First-principles data

Formula & Symmetry & Case & Functional & Remark & Result \\
\hline
monoclinic InGaZnO4 & P2/m, #10 & complex formed by a hafnium dopant on an indium site and an oxygen interstitial, with its cations ordered, on the In site with 6 O neighbours at a mean 2.19 Å, net spin 1 μB at charge 0 and 0 μB at charge -1 & HSE06 hybrid DFT & one charge is never the lowest (negative U); such values missed their lab check & spectral width of the emission at T = 0 K (h⁺ capture, initial q = -1) 0.47 eV \\
reaction Ru(dmpd)2* → Ru(CH3C(CH2)CHC(CH2)CH2)(dmpd)* + H* on Ru(10-15) precovered with 11.8 H per nm² & - & 1.69 nm² cell, dmpd: 2,4-dimethylpentadienyl & harmonic transition-state theory on RPBE//rev-vdW-DF2 & an adsorbed state may be short-lived; may be too fast, as any rise to the separated fragments isn't counted; the reactant is unbound in this method, so this means little & log10 of the forward rate coefficient in s⁻¹ at 200 °C 4.8; log10 of the forward rate coefficient in s⁻¹ at 300 °C 6.3; log10 of the forward rate coefficient in s⁻¹ at 400 °C 7.3 \\
clean Si(001)-(2×1) surface with rebonded SB step edges & - & reaction C2H2(g) → C2H2* (addition to dangling bonds; one C atom bonds to each site) at two neighbouring rebonded atoms at a step's foot (bare Si and bare Si), 4.73 nm² cell & transition-state theory on r²SCAN+rVV10 & this method missed its lab check on barriers; a barrierless path may exist; a higher saddle may lie on the way; a lower path may exist; a structure isn't fully relaxed; the saddle may be that of another motion; the steps were kept buckled, though a level form with spins is lower in some methods; the surface has already gained unpaired spins & log10 of the rate coefficient in s⁻¹ for crossing the barrier out of the adsorbed state at 400 °C -2.2; log10 of the rate coefficient in s⁻¹ for crossing the barrier out of the adsorbed state at 600 °C 1.7; log10 of the rate coefficient in s⁻¹ for crossing the barrier out of the adsorbed state at 800 °C 4.2; log10 of the rate coefficient in s⁻¹ for crossing the barrier out of the adsorbed state at 1000 °C 5.9 \\
amorphous Ga-Zn oxide (Ga:Zn = 5:1) & - & O atom (bonded to 3 Ga; 2.47 Å from the defect) at an O vacancy (charge +2; the missing O was bonded to 3 Ga; nearest metals Ga at 2.3 Å, Ga at 2.3 Å, Ga at 2.9 Å, Ga at 3.0 Å and Zn at 3.3 Å) & HSE06 on r²SCAN geometries & such values missed their lab check; a learned potential made the glass; includes a lasting rearrangement of the glass & C_Q(¹⁷O) 6.01 MHz \\
LaAlO3 with an amorphous structure & - & reaction Al-O + NH3 → Al-NH2 + H-O of one molecule with one Al-O bond, at one 1.81 Å bond picked as typical, with the attacked Al bonded to 4 O, and the leaving O to 2 Al and 2 La at angles of 94°, 97° and 158° to the bond & r²SCAN+rVV10 & a learned potential made the glass & calculated E_g (Γ point, unreacted cell without the molecule) 4.14 eV; calculated Γ-point band gap of the supercell in the pre-reaction complex 4.22 eV \\
amorphous In-Ga-Zn-O (In:Ga:Zn = 3:2:1) & - & 36 In atoms, defect-free, quenched sample 4 & r2SCAN meta-GGA & not checked against measurements; a learned potential made the glass & SD over atoms of the In 1s chemical shift (initial state) 0.32 eV; initial-state min(E_B) − ⟨E_B⟩ for In 1s -0.68 eV; most positive initial-state In 1s chemical shift from the average binding energy of these indium atoms 0.83 eV \\
gas-phase dissociative ionization e⁻ + Ti(NHMe)(NMe2)3 → Ti(NHMe)(NMe2)2 + NMe2⁺ (rearranged) + 2 e⁻ & - & - & ωB97M-V//ωB97X-D3(BJ) & not checked against measurements & thermochemical threshold E_th(0 K) 8.97 eV \\
a-In-Ga-O (cation ratio In:Ga = 2:1) & - & O atom (bonded to 2 In and 1 Ga; 2.80 Å from the defect) at an O vacancy (charge 0; the missing O was bonded to 2 In and 2 Ga; nearest metals Ga at 1.6 Å, In at 2.1 Å, Ga at 2.2 Å, In at 2.4 Å and Ga at 3.4 Å) & HSE06 on r²SCAN geometries & such values missed their lab check; a learned potential made the glass; the structure isn't a minimum in HSE06 & C_Q(¹⁷O) 5.64 MHz \\
glassy In2O3 & - & O atom (neighbours In at 2.11 Å (which has 5 O), In at 2.19 Å (6 O), In at 2.31 Å (6 O), In at 2.34 Å (6 O), In at 2.62 Å (6 O); 2.44 Å from the defect) at an O vacancy (charge +2; the missing O was bonded to 3 In; nearest metals In at 2.2 Å, In at 2.3 Å, In at 2.4 Å, In at 3.1 Å and In at 3.2 Å) & LAK ΔSCF on r²SCAN geometries & not checked against measurements; a learned potential made the glass; without the cell's charged background, about 0.2 eV higher per unit of positive charge & O 1s XPS binding energy shift vs. the mean over O atoms in the defect-free film 0.42 eV \\
gas-phase protonolysis TS for HfCl4 + CH3SH → Hf(CH3S)Cl3 + HCl & - & singlet path & ωB97X-D3(BJ) & - & r_Hf–Cl (breaking bond) 2.74 Å; Mayer bond order for the Hf-Cl bond being cleaved 0.42; r_H–S (breaking bond) 1.86 Å; Mayer bond order for the H-S bond being cleaved 0.27; Hf···S separation in the nascent bond 2.50 Å; Mayer bond order of the incipient Hf···S bond 0.88 \\
GaAs & - & complex formed by antisite gallium on the arsenic sublattice and a silicon dopant on an arsenic site, charge +1, spin 1, about Cs symmetry, nucleus: As with 4 Ga at 2.43 to 2.47 Å, 4.11 Å from the atom with the most spin, mean of 2 alike & r²SCAN on HSE06 geometries & the ground state is unsure; the isotropic part lacks core polarization; in a test radical the isotropic part was over 25% off the all-electron value & isotropic part of the ⁷⁵As hyperfine interaction 14.3 MHz; ⁷⁵As anisotropic HFCC (A∥ − A_iso)/2 9.58 MHz \\
Co-decorated Σ17 (410)[001] symmetric tilt GB in face-centred cubic Cu & - & substituting for Cu, 1.26 solute atoms per nm² & PBEsol + Landauer transport & the same calculation in r2SCAN missed its lab check on pure metals' clean boundaries; the functionals differ widely on the added resistance; what a magnetic solute adds depends strongly on the functional; may not be converged & AR_↑ 0.269 fΩ m²; RA of the spin-down channel alone 0.630 fΩ m² \\